Calculated properties

compound, symmetry, method, r2SCAN band gap with spin-orbit coupling [eV], measured
Sr2Bi2O2Te3, C2/m, r2SCAN+SOC, 0.71, -
F5 Sb1 Zn1, Cc, r2SCAN+SOC, 4.41, -
Tl4Y3BiS8, R-3m, r2SCAN+SOC, 0.61, -
K1 Na1 O1, P4/nmm, r2SCAN+SOC, 3.02, -
Au3 S3 Sb1, R3c, r2SCAN+SOC, 1.44, -
C6H8N2OS, P21/c, r2SCAN+SOC, 3.51, -
LiSeH·H2O, C2/m, r2SCAN+SOC, 3.98, -
Cs3Y2ScSe6, C2/m, r2SCAN+SOC, 1.86, -
CrVO4-type AlPO4, -, r2SCAN+SOC, 6.14, AlPO4 (phase not stated): optical gap 8.1 eV